Calculated properties

crystal; space group; system; functional; remark; Li 1s BE shift referenced to the lithium-on-zinc defect with charge -1 [eV]
IGZO; No. 10; Li_Zn-Mg_Zn complex, Ga and Zn ordered in rows, charge -1, atom: Li with 5 O at 1.95 to 2.45 Å, part of the defect; PBEsol ΔSCF on r2SCAN geometries; such values missed their lab check, which had only other elements; 0.02